Sr4Zn (space group I4/mmm), Cu substituting for Zn, 1 in 5 by r²SCAN => substitutional energy 0.61 eV
TiCoCu (space group P4/nmm), Zn substituting for Cu, 1 in 8 by SevenNet-0 (machine-learned potential) => substitutional energy -0.25 eV
rhombohedral perovskite CuLaO₃, Lu atom occupying a La lattice site (Lu_La), 1 out of 8 by r²SCAN => substitutional energy 0.80 eV
SrTa3O6 (space group R3m), K substituting for Sr, 1 in 5 by PET-OMat-S (machine-learned potential) => substitutional energy 0.31 eV